First-principles data

Q: What does rev-vdW-DF2 give for the band of the antisymmetric Si-C stretch of CH3 bonded to Si (mixed with the skeletal bend at Si bonded to two C and two O; rock of CH3 bonded to Si; one mode per cell) at the reacting site after the step O-H* + SiMe3(OMe) → O-SiMe2(OMe)* + CH4 on amorphous SiO2 surface carrying 4.1 × 10¹⁴ OH/cm² (1.5 nm² cell) (remark: such values missed their lab check in r2SCAN+rVV10; one small patch, and a learned potential made the glass; the product may have lower forms)?
A: The harmonic vibrational frequency is 803 cm-1.

Q: What does r²SCAN+rVV10 give for the band of the antisymmetric deformation of CH3 bonded to C (2 modes per cell) at the reacting site after the step O-H* + Ru(EtCp)(dmpd) → O-Ru(EtCp)* + Hdmpd (dmpd = 2,4-dimethylpentadienyl) on hydroxylated (-111) surface of monoclinic HfO2 with 2.3 terminal OH/nm² and 2.3 bridging OH/nm² (1.3 nm² cell) (remark: such values missed their lab check in r2SCAN+rVV10; the product may have lower forms)?
A: The intensity-weighted harmonic frequency ΣI_iω_i/ΣI_i is 1492 cm-1 and the harmonic frequency with H replaced by D is 1073 cm-1.

Q: What does RPBE at r²SCAN's lattice give for the complex formed by substitutional Sn and a C self-interstitial in cubic diamond (C) (charge +1, Cs symmetry, local vibrational mode: the highest of 4 found about its light atoms) (remark: the defect has a further local mode, which wasn't calculated)?
A: The harmonic frequency is 1919 cm-1.

Q: What does r²SCAN+rVV10 give for a gain peak (mostly the O-C stretch of CH3 bonded to O) in the infrared difference spectrum (after less before, reacting groups only, field normal to the surface, 20 cm-1 line width) of the step N-H* + SiPh(OMe)3 → N-SiPh(OMe)2* + MeOH on β-Si3N4(0001) with 6.0 NH2 and 6.0 NH per nm² (1.5 nm² cell) (remark: such values missed their lab check in r2SCAN+rVV10; the product may have lower forms)?
A: The harmonic vibrational frequency is 1087 cm-1.

Q: What does PBEsol at r²SCAN's lattice give for the complex formed by an O monovacancy and a H interstitial defect in cubic Sc2O3 (charge 0, C1 symmetry, local vibrational mode: the 2nd highest of 2) (remark: the H fills the vacancy)?
A: The harmonic frequency is 965 cm-1.

Task: estimate the rev-vdW-DF2 result for the band of the antisymmetric N-H stretch of NH2 bonded to Si (2 modes per cell) at the reacting site before the step N-H* + Hf(NEtMe)4 → N-Hf(NEtMe)3* + HNEtMe on Si(100)-(2×1) with coadsorbed NH2 and H (one pair per dimer, all NH2 along one edge of the dimer row) (1.2 nm² cell).
Answer: intensity-weighted harmonic frequency ΣI_iω_i/ΣI_i 3456 cm-1

Q: What does r²SCAN+rVV10 give for the band of the Al-N stretch of NH2 bonded to Al (one mode per cell) on AlN(10-10), with one NH2 on each top Al and one H on each top N (0.9 nm² cell)?
A: The harmonic vibrational frequency is 766 cm-1.

Q: What does r²SCAN give for the complex formed by substitutional S and substitutional S in Ge (at the measured lattice, charge +2, D3d symmetry, local vibrational mode: the highest of 2, shared by the defect's S and S, 2-fold degenerate)?
A: The harmonic frequency is 306 cm-1, the vibrational wavenumber in the harmonic approximation using a cell with 64 sites and a single k point is 302 cm-1 and the harmonic wavenumber (³⁴S in place of ³²S at both of the defect's S) is 301 cm-1.

Task: estimate the HSE06 result for the complex formed by C incorporated on the S sublattice and W incorporated on the Mo sublattice in molybdenite (MoS2) (P6_3/mmc) (2H polytype, at the measured lattice, charge 0, Cs symmetry, local vibrational mode: the highest of 3, mainly a stretch of W-C).
Answer: harmonic frequency 663 cm-1

Q: What does rev-vdW-DF2 give for the band of the symmetric C-H stretch of CH3 bonded to Ga (one mode per cell) at the reacting site after the step O-GaMe2* + H2O → O-GaMe(OH)* + CH4 (earlier: GaMe3 binds at O-H and loses Me as CH4) on amorphous InGaZnO4 surface carrying 6.9 × 10¹⁴ OH/cm² (1.2 nm² cell) (remark: such values missed their lab check in r2SCAN+rVV10; one small patch, and a learned potential made the glass; the product may have lower forms)?
A: The harmonic vibrational frequency is 2961 cm-1.

Task: estimate the PBEsol result for the band of the antisymmetric deformation of CH3 bonded to C (the higher in wavenumber of 2 such; 3 modes per cell) at the reacting site after the step ZnEt2 → ZnEt* + Et* on Ru(0001) with a (2×2) O adlayer at quarter-monolayer coverage in hcp hollows (1.0 nm² cell) (remark: such values missed their lab check in r2SCAN+rVV10; the product may have lower forms).
Answer: intensity-weighted harmonic frequency ΣI_iω_i/ΣI_i 1429 cm-1

Q: What does r²SCAN+rVV10 give for the band of the Mo-O stretch of O bonded to C and three Mo (mixed with the skeletal bend at Mo bonded to 10 Mo and O; the lower in wavenumber of 2 such; one mode per cell) at the reacting site before the step OMe* → H2C=O* + H* (earlier: OMe is adsorbed alone) on bare Mo(110) (1.1 nm² cell) (remark: such values missed their lab check in r2SCAN+rVV10)?
A: The harmonic vibrational frequency is 323 cm-1 and the harmonic frequency with H replaced by D is 309 cm-1.